Crystal & Space group & System & Functional & Remark & γ_surf [J/m^2] \\
\hline
PdCu2Al & F-43m & (110) surface plane, 6.3 Å thick & PBEsol & - & 1.62 \\
CaYSeS & R3m & (11-20) surface plane, 7.9 Å thick & HSE06 & doubtful: it includes the strain energy of another functional's geometry & 0.99 \\